Computed values

BaCd2Sb2 (Pnma), temperature: 300 by r2SCAN -> lattice thermal conductivity κL in the c direction at 300 K from the phonon BTE with the r2SCAN functional 0.51 W m-1 K-1
PtAl₂Te₄ (I4/m), temperature: 300 by r²SCAN+rVV10 -> lattice thermal conductivity κL in the c direction at 300 K from the phonon BTE with the r2SCAN functional 6.76 W m-1 K-1
Rb₂BaSnTe₄ (P2₁/c), temperature: 300 by r²SCAN+rVV10 -> lattice thermal conductivity κL in the c direction at 300 K from the phonon BTE with the r2SCAN functional 0.26 W m-1 K-1
Ga2Si3Se2 (P-3m1), temperature: 300 by r²SCAN+rVV10 -> lattice thermal conductivity κL in the c direction at 300 K from the phonon BTE with the r2SCAN functional 1.09 W m-1 K-1
GaAsO₄ (P2₁/c), temperature: 300 by r2SCAN -> lattice thermal conductivity κL in the c direction at 300 K from the phonon BTE with the r2SCAN functional 23.49 W m-1 K-1
Mg3Ta6O11 (P-3m1), temperature: 300 by r2SCAN -> lattice thermal conductivity κL in the c direction at 300 K from the phonon BTE with the r2SCAN functional 13.58 W m-1 K-1
ordered Mg₀.₇₅Cd₀.₂₅Se₀.₁₂₅S₀.₈₇₅ (P3m1), temperature: 300 by r2SCAN -> lattice thermal conductivity κL in the c direction at 300 K from the phonon BTE with the r2SCAN functional 2.49 W m-1 K-1
Cs₂WSe₂S₂ (Pnma), temperature: 300 by r2SCAN -> lattice thermal conductivity κL in the c direction at 300 K from the phonon BTE with the r2SCAN functional 0.22 W m-1 K-1
Ba₂Hf₂Ge₃O₁₂ (P2₁2₁2₁), temperature: 300 by r2SCAN -> lattice thermal conductivity κL in the c direction at 300 K from the phonon BTE with the r2SCAN functional 0.97 W m-1 K-1
VIrGe (F-43m), temperature: 300, grain: 20 by r²SCAN+rVV10 -> lattice thermal conductivity κL in the c direction at 300 K from the phonon BTE with the r2SCAN functional 35.23 W m-1 K-1
RbNaMgBr₂Cl₂ (Pmc2₁), temperature: 300 by r2SCAN -> lattice thermal conductivity κL in the c direction at 300 K from the phonon BTE with the r2SCAN functional 0.53 W m-1 K-1
ZrSn₃O₈ (P2/m), temperature: 300 by r2SCAN -> lattice thermal conductivity κL in the c direction at 300 K from the phonon BTE with the r2SCAN functional 26.84 W m-1 K-1
γ-LiBO₂, temperature: 300 by r2SCAN -> lattice thermal conductivity κL in the c direction at 300 K from the phonon BTE with the r2SCAN functional 37.85 W m-1 K-1
PbAl2Te4 (Pccn), temperature: 300 by r²SCAN+rVV10 -> lattice thermal conductivity κL in the c direction at 300 K from the phonon BTE with the r2SCAN functional 0.20 W m-1 K-1
NbRhGe (F-43m), temperature: 300, grain: 20 by r²SCAN+rVV10 -> lattice thermal conductivity κL in the c direction at 300 K from the phonon BTE with the r2SCAN functional 36.36 W m-1 K-1
AuInO2 (R-3m), temperature: 300 by r2SCAN -> lattice thermal conductivity κL in the c direction at 300 K from the phonon BTE with the r2SCAN functional 35.33 W m-1 K-1
TaBO4 (I41/amd), temperature: 300 by r2SCAN -> lattice thermal conductivity κL in the c direction at 300 K from the phonon BTE with the r2SCAN functional 51.82 W m-1 K-1
ordered Hf₀.₅Zr₀.₅O₂ (I-4m2), temperature: 300 by r2SCAN -> lattice thermal conductivity κL in the c direction at 300 K from the phonon BTE with the r2SCAN functional 6.89 W m-1 K-1
GaRh₃O₆ (R3), temperature: 300 by r2SCAN -> lattice thermal conductivity κL in the c direction at 300 K from the phonon BTE with the r2SCAN functional 29.47 W m-1 K-1
Ag₂MgGeTe₄ (I-42m), temperature: 300 by r2SCAN -> lattice thermal conductivity κL in the c direction at 300 K from the phonon BTE with the r2SCAN functional 0.88 W m-1 K-1
LiAl2PN4 (Pmn21), temperature: 300 by r2SCAN -> lattice thermal conductivity κL in the c direction at 300 K from the phonon BTE with the r2SCAN functional 79.84 W m-1 K-1
BaSiN₂ (Cmce), temperature: 300 by r2SCAN -> lattice thermal conductivity κL in the c direction at 300 K from the phonon BTE with the r2SCAN functional 9.39 W m-1 K-1
ordered Sn₀.₅Ge₀.₅Te (R3m), temperature: 300 by r2SCAN -> lattice thermal conductivity κL in the c direction at 300 K from the phonon BTE with the r2SCAN functional 0.97 W m-1 K-1
ordered Ga₀.₂₅Al₀.₇₅N (P-43m), temperature: 300 by r2SCAN -> lattice thermal conductivity κL in the c direction at 300 K from the phonon BTE with the r2SCAN functional 123.15 W m-1 K-1
MoSiP₂S (P3m1), temperature: 300 by r²SCAN+rVV10 -> lattice thermal conductivity κL in the c direction at 300 K from the phonon BTE with the r2SCAN functional 3.80 W m-1 K-1
Pt₁₆Sn₁₆S₁₅ (R3), temperature: 300 by r2SCAN -> lattice thermal conductivity κL in the c direction at 300 K from the phonon BTE with the r2SCAN functional 6.13 W m-1 K-1
TiGeO4 (Cmmm), temperature: 300, grain: 20 by r2SCAN -> lattice thermal conductivity κL in the c direction at 300 K from the phonon BTE with the r2SCAN functional 28.75 W m-1 K-1
KSrGeNbO6 (F-43m), temperature: 300 by r2SCAN -> lattice thermal conductivity κL in the c direction at 300 K from the phonon BTE with the r2SCAN functional 8.94 W m-1 K-1
OsAs₂P₂ (P2₁/c), temperature: 300 by r2SCAN -> lattice thermal conductivity κL in the c direction at 300 K from the phonon BTE with the r2SCAN functional 26.55 W m-1 K-1
15R-ZnS, temperature: 300 by r²SCAN+rVV10 -> lattice thermal conductivity κL in the c direction at 300 K from the phonon BTE with the r2SCAN functional 30.48 W m-1 K-1; vs experimental value: ZnS (sphalerite, F-43m): thermal conductivity = 26.6 W/(m K) (single crystal, 273 K)
Mg2WMoN4 (P-6m2), temperature: 300 by r2SCAN -> lattice thermal conductivity κL in the c direction at 300 K from the phonon BTE with the r2SCAN functional 15.98 W m-1 K-1, r2SCAN isotope effect P = (κ_pure − κ_nat)/κ_nat on the lattice thermal conductivity at 300 K 18.7 %
ordered NaGe₀.₅Si₁.₅P₃ (C2), temperature: 300 by r2SCAN -> lattice thermal conductivity κL in the c direction at 300 K from the phonon BTE with the r2SCAN functional 0.50 W m-1 K-1